## AlV6Sb (space group Pm-3), on the lattice of Nb6AlSb
DFT-PBE results
⟨d⟩ from the V site to its 14 NNs: 3.053 Å